Task: estimate the r²SCAN result for hexagonal Sn2Cr [P6222].
Answer: formation energy 0.3 eV/atom

In the lab, CuGaTe2 (I-42d) shows a formation enthalpy of -168.2 kJ/mol.
Q: What does HSE06 give for chalcopyrite CuGaTe2 [I-42d] (remark: doubtful: it includes the strain energy of another functional's geometry)?
A: The formation energy is -0.4 eV/atom.

Task: estimate the PBEsol result for tetragonal In4Ir5Hf [P4/mmm].
Answer: formation energy -0.3 eV/atom

Task: estimate the rMS-RPBEl result for orthorhombic NbTaAsO7F [Amm2].
Answer: formation energy -2.0 eV/atom

Q: What does r²SCAN+D4+SOC give for monoclinic Ag2CuFr3P2 [C2/m] (remark: doubtful: it includes the strain energy of another functional's geometry)?
A: The formation energy is -0.3 eV/atom.

Q: What does BEEF-vdW give for orthorhombic Au3AgPt2Cr2 [Fmmm]?
A: The formation energy is 0.0 eV/atom.

Task: estimate the PBEsol result for tetragonal In4SbSe3 [I4/mmm].
Answer: formation energy -0.4 eV/atom

Q: What does r²SCAN give for rhombohedral Zn2SnPbTe4 [R3m]?
A: The formation energy is -0.3 eV/atom.

Task: estimate the PBEsol result for orthorhombic ordered Fe5Al0.5Ga2.5 [Immm].
Answer: formation energy -0.1 eV/atom

Q: What does LDA give for monoclinic Bi2AsS2 [C2/m] (remark: doubtful: it includes the strain energy of another functional's geometry)?
A: The formation energy is -0.3 eV/atom.

Task: estimate the revTPSS result for hexagonal ordered Cu5Al0.5In0.5 [P-62m].
Answer: formation energy 0.0 eV/atom

Q: What does PBEsol give for tetragonal La2Ir4GePb3 [P-4m2]?
A: The formation energy is -0.2 eV/atom.